Computed values

Q: What does harmonic transition-state theory on r2SCAN+rVV10//rev-vdW-DF2 give for the elementary step N2H4(ad) → NH2NH(ad) + H(ad) on acac-modified Ru(0001) (ligand density 1.9 nm⁻²) (1.59 nm² cell, acac: acetylacetonate) (remark: the same calculation in rev-vdW-DF2 missed its lab check on clean surfaces' barriers; the barrier may be far too high, as the path may not begin at the reactant's lowest pose)?
A: The log10 of the rate constant of the forward reaction in s⁻¹ at 200 °C is -0.7, the log10 of the rate constant of the forward reaction in s⁻¹ at 300 °C is 1.9, the log10 of the rate constant of the forward reaction in s⁻¹ at 400 °C is 3.7 and the log10(k_rev/s⁻¹) at 300 °C, per site at unit coverages is 1.0.

Task: estimate the harmonic transition-state theory on rev-vdW-DF2 result for CH3Br* → CH3* + Br* on Mo(321) (remark: this method missed its lab check on barriers).
Answer: log10 of the rate constant of the forward reaction in s⁻¹ at 200 °C 11.8, log10 of the rate constant of the forward reaction in s⁻¹ at 300 °C 12.0, log10 of the rate constant of the forward reaction in s⁻¹ at 400 °C 12.1, log10(k_rev/s⁻¹) at 300 °C, per site at unit coverages -11.0 and log10 of the reactive sticking probability at 300 °C 0.0

Q: What does harmonic transition-state theory on rev-vdW-DF2 give for the reaction Rh(CH2CHCH2)* → Rh(CH2CHCH)* + H* on Rh(111) (remark: this method missed its lab check on barriers)?
A: The log10 of the rate constant of the forward reaction in s⁻¹ at 200 °C is 7.5, the log10 of the rate constant of the forward reaction in s⁻¹ at 300 °C is 8.3, the log10 of the rate constant of the forward reaction in s⁻¹ at 400 °C is 8.8 and the log10(k_rev/s⁻¹) at 300 °C, per site at unit coverages is 6.3.

Task: estimate the harmonic transition-state theory on rev-vdW-DF2 result for NH3* dissociation to NH2* and H* on Ir(111) with 1.2 preadsorbed methylcyclopentadienyl groups per nm² (1.61 nm² cell) (remark: this method missed its lab check on clean surfaces' barriers).
Answer: log10 of the rate constant of the forward reaction in s⁻¹ at 200 °C 1.4, log10 of the rate constant of the forward reaction in s⁻¹ at 300 °C 3.4, log10 of the rate constant of the forward reaction in s⁻¹ at 400 °C 4.8 and log10(k_rev/s⁻¹) at 300 °C, per site at unit coverages 6.4